Within ωB97X-D3(BJ), gaseous MnCp(CO)2(CNMe)⁺ (doublet, cation of: dicarbonyl(cyclopentadienyl)(methyl isocyanide)manganese) is found to have a shortest Mn-C distance (center to ligand) of 1.878 Å, a longest Mn-C distance (center to ligand) of 2.161 Å, a smallest C-Mn-C angle of 87 degrees, a largest C-Mn-C angle of 94 degrees, a smallest C-Mn-Cp angle of 123 degrees and a largest C-Mn-Cp angle of 126 degrees.